Computed values

According to DFT-PBE, wurtzite SiGe [P63mc, #186] (remark: doubtful) has an enthalpy of mixing ΔH_mix with respect to pure P63/mmc silicon and P63/mmc germanium of 31.43 meV/atom.